Calculated properties

At the r²SCAN level, the Σ61 (11 1 0)[001] symmetric tilt grain boundary in bcc Mo (remark: not checked against measurements; may depend on the cell's size) shows a W_sep of 5.63 J/m². At the r²SCAN level, the Σ11 (113) [11̄0] symmetric tilt boundary of face-centered cubic copper (remark: not checked against measurements) shows a W_sep of 3.36 J/m². At the r²SCAN level, the Σ21 (541)[-111] symmetric tilt grain boundary in bcc W (remark: not checked against measurements) shows a W_sep of 4.93 J/m². At the RPBE level, the Σ = 25 (430) symmetric tilt boundary with a [001] tilt axis in fcc Rh (remark: not checked against measurements) shows a W_sep of 3.23 J/m².